DFT results

With r2SCAN, we obtain for triclinic Mg₃N₄PbSr (space group P1) (P1 order with 46% unlike pairs) (remark: doubtful: a label or description may not fit the structure that was computed) an energy relative to the Cm order with 46% unlike pairs of 8.617 meV/atom.